Computed values

When Sn2W2S4TeSe3 [P3m1] is calculated with r²SCAN (remark: doubtful: it includes the strain energy of another functional's geometry), the ΔE_mix vs. P3m1 SnWS2Se2 and P3m1 SnWS2Te2 is 17.80 meV/atom.